{"compound": "Rb2Li2SiO4", "space_group": "P-1", "system": "self-localized hole", "method": "DFT (r2SCAN)", "energy gain upon self-trapping [eV]": 0.89, "height of the level above the top of the valence band [eV]": 2.26, "energy cost of the lattice distortion [eV]": 1.37}
{"compound": "ordered GaAs0.75P0.25", "space_group": "P-43m", "system": "self-localized hole", "method": "DFT (r2SCAN)", "remark": "no self-trapped carrier was found", "energy gain upon self-trapping [eV]": 0.00}
{"compound": "Ag3Sn2Ge3P6", "space_group": "I-43m", "system": "self-localized hole", "method": "DFT (r2SCAN)", "remark": "no self-trapped carrier was found", "energy gain upon self-trapping [eV]": 0.00}
{"compound": "ordered In0.5Al0.5As", "space_group": "R3m", "system": "electron self-trapping", "method": "r²SCAN+rVV10", "remark": "no self-trapped carrier was found", "energy gain upon self-trapping [eV]": 0.00}
{"compound": "LiCl·H2O", "space_group": "Cmcm", "system": "self-trapped electron", "method": "DFT (r2SCAN)", "remark": "no self-trapped carrier was found", "energy gain upon self-trapping [eV]": 0.00}
{"compound": "Mg2OSe", "space_group": "Pmmn", "system": "electron self-trapping", "method": "DFT (r2SCAN)", "remark": "no self-trapped carrier was found", "energy gain upon self-trapping [eV]": 0.00}
{"compound": "AgCdInSe3", "space_group": "Cm", "system": "electron self-trapping", "method": "r²SCAN+rVV10", "remark": "no self-trapped carrier was found", "energy gain upon self-trapping [eV]": 0.00}
{"compound": "bismuth tantalate (BiTaO4)", "space_group": "Pnna", "system": "self-localized hole", "method": "DFT (r2SCAN)", "energy gain upon self-trapping [eV]": 0.42, "height of the level above the top of the valence band [eV]": 1.54, "energy cost of the lattice distortion [eV]": 1.12, "hopping barrier [eV]": 0.07}
{"compound": "Na2BeSiO4", "space_group": "P2_1/c", "system": "self-localized hole", "method": "DFT (r2SCAN)", "energy gain upon self-trapping [eV]": 1.04, "height of the level above the top of the valence band [eV]": 2.43, "energy cost of the lattice distortion [eV]": 1.39, "hopping barrier [eV]": 0.35}
{"compound": "CaB2C2", "space_group": "I4/mcm", "system": "self-trapped hole", "method": "DFT (r2SCAN)", "remark": "no self-trapped carrier was found", "energy gain upon self-trapping [eV]": 0.00}
{"compound": "HgBeS2", "space_group": "Pna2_1", "system": "electron self-trapping", "method": "DFT (r2SCAN)", "remark": "no self-trapped carrier was found", "energy gain upon self-trapping [eV]": 0.00}
{"compound": "pyrite-type GeN2", "system": "self-localized hole", "method": "DFT (r2SCAN)", "remark": "no self-trapped carrier was found", "energy gain upon self-trapping [eV]": 0.00}
{"compound": "TlBiS2", "space_group": "R-3m", "system": "self-trapped electron", "method": "r²SCAN+rVV10", "remark": "no self-trapped carrier was found", "energy gain upon self-trapping [eV]": 0.00}
{"compound": "KTaS5", "space_group": "P21/c", "system": "self-trapped hole", "method": "DFT (r2SCAN)", "energy gain upon self-trapping [eV]": 0.13, "height of the level above the top of the valence band [eV]": 0.42, "energy cost of the lattice distortion [eV]": 0.29}
{"compound": "NaAu(IO3)4", "space_group": "P1", "system": "self-localized hole", "method": "DFT (r2SCAN)", "energy gain upon self-trapping [eV]": 0.58, "height of the level above the top of the valence band [eV]": 1.83, "energy cost of the lattice distortion [eV]": 1.25}
{"compound": "Zn7P10", "space_group": "Fdd2", "system": "electron self-trapping", "method": "DFT (r2SCAN)", "remark": "no self-trapped carrier was found", "energy gain upon self-trapping [eV]": 0.00}
{"compound": "lutetium niobate (LuNbO4)", "space_group": "P2/c", "system": "electron self-trapping", "method": "DFT (r2SCAN)", "energy gain upon self-trapping [eV]": 0.54, "level depth from the CBM (E_CBM − E) [eV]": 1.36, "energy cost of the lattice distortion [eV]": 0.82, "hopping barrier [eV]": 0.17}
{"compound": "AgScSe2", "space_group": "P-3m1", "system": "self-localized hole", "method": "DFT (r2SCAN)", "remark": "no self-trapped carrier was found", "energy gain upon self-trapping [eV]": 0.00}
{"compound": "Ag2In2SeS3", "space_group": "C2", "system": "electron self-trapping", "method": "r²SCAN+rVV10", "remark": "no self-trapped carrier was found", "energy gain upon self-trapping [eV]": 0.00}
{"compound": "CaSc2TiO6", "space_group": "R3", "system": "self-localized hole", "method": "DFT (r2SCAN)", "energy gain upon self-trapping [eV]": 0.67, "height of the level above the top of the valence band [eV]": 1.94, "energy cost of the lattice distortion [eV]": 1.27}
{"compound": "BaZnSnS4", "space_group": "Fdd2", "system": "self-trapped electron", "method": "r²SCAN+rVV10", "energy gain upon self-trapping [eV]": 0.52, "level depth from the CBM (E_CBM − E) [eV]": 1.36, "energy cost of the lattice distortion [eV]": 0.84, "hopping barrier [eV]": 0.30}
{"compound": "Sr2ZnSi2O7", "space_group": "P-421m", "system": "self-trapped hole", "method": "DFT (r2SCAN)", "energy gain upon self-trapping [eV]": 0.59, "height of the level above the top of the valence band [eV]": 1.62, "energy cost of the lattice distortion [eV]": 1.03}
{"compound": "ordered AgTe0.5S1.5", "space_group": "Cc", "system": "electron self-trapping", "method": "DFT (r2SCAN)", "energy gain upon self-trapping [eV]": 0.16, "level depth from the CBM (E_CBM − E) [eV]": 0.88, "energy cost of the lattice distortion [eV]": 0.72}
{"compound": "La2SiO4Se", "space_group": "Pbcm", "system": "self-localized hole", "method": "DFT (r2SCAN)", "energy gain upon self-trapping [eV]": 0.40, "height of the level above the top of the valence band [eV]": 1.40, "energy cost of the lattice distortion [eV]": 1.00}